DFT results

Crystal & Space group & System & Theory & Remark & Result \\
\hline
rhodium monosilicide & Pnma, #62 & W-for-Si substitution, element-rich limits at μ$_i$ = μ$_i$(pure element) or where a vacancy formation energy reaches zero, other compounds neglected & DFT (r2SCAN) & not checked against measurements & solution energy of W under Rh-rich conditions, relative to bulk W 1.97 eV; solution energy of W under Si-rich conditions, relative to bulk W 3.66 eV \\
extra Ta atom in OSG (SiCOH) in which one quarter of the bridges are CH$_2$ & - & q = +2, E$_F$ = E$_g$/2 above the VBM, average of the lowest-energy sites of all cells & PBEsol on r2SCAN geometries & not checked against measurements; the glass is a bond-switching model & incorporation energy with respect to bulk Ta 6.12 eV; solution energy referenced to the isolated Ta atom -2.81 eV \\